Calculated properties

Crystal  Symmetry  System  Functional  Remark  Result
tetragonal HfRu$_{2}$P$_{2}$  I4/mmm  -  r²SCAN-L  -  V/N 14.6 Å3/atom
ZrTiSnSe6  P3m1  +0.5% uniaxial strain along [0001]  TPSS  doubtful: the gap is so narrow that the bands may be crossed or inverted  computed energy gap 0.10 eV
tetragonal AuAl  P4/nmm  -  HSE06  -  density of electronic states g(E) within roughly 0.4 eV on either side of the Fermi level 0.251 states/eV per atom
triclinic Ga$_{4}$TeS$_{3}$H$_{4}$  P1  -  rMS-RPBEl  -  conduction-band effective mass 0.35 m_e
tetragonal LiCuAl$_{2}$Se$_{4}$  I$\bar{4}$  -  r²SCAN+D4  -  mean high-frequency relative permittivity 5.697; n$_{∞}$ (orientational average) 2.387; birefringence (n$_{e}$ − n$_{o}$) -0.015
orthorhombic La$_{4}$NiAl$_{3}$  Pmm2  in the unit cell of La$_{4}$NiGa$_{3}$  PBEsol  without LO-TO splitting  highest optical phonon frequency at Γ 366 cm-1
monoclinic TiNbRu$_{4}$Rh$_{2}$Al$_{4}$  C2/m  -  HISS  -  computed energy gap 0.00 eV
monoclinic ScAgSe$_{2}$  P2/m  -  PBEsol  -  frequency of the lowest Γ-point optical mode (negative values denote imaginary frequencies) 32.74 cm-1